Simulation summary

Crystal & Symmetry & Theory & Remark & E_form [eV atom⁻¹] \\
\hline
α-NbPd₃ & - & PET-MAD-S 1.6 (machine-learned potential) & - & -0.44 \\
Ta₂RuCu & P4mm & PBE & doubtful: it includes the strain energy of another functional's geometry & -0.10 \\
SrGa₄ & I4/mmm & PBEsol & - & -0.45 \\
HfZr₃N₄ & P4/mmm & PET-OMat-S (machine-learned potential) & - & -1.81 \\
TaNbC₂ & P3̄m1 & r2SCAN & - & -0.36 \\
Ga₃PBi₂ & I4̄m2 & MACE-MPA-0 (machine-learned potential) & - & -0.07 \\
InBN₂ & P4̄m2 & PET-OMat-S (machine-learned potential) & - & 0.01 \\
TiTaW₂ & Cmm2 & PBEsol & - & 0.00 \\